Calculated properties

At the PBEsol+DMFT level, TaVGa [Imma] shows a calculated electronic band gap of 0.00 eV. According to DFT-HSE06, a neutral Pt interstitial in La2Ir3PtSn4 [P-4m2] (30-atom cell, from the pure elements) (remark: doubtful: it includes the strain energy of another functional's geometry) has a defect formation enthalpy ΔHf of 0.24 eV.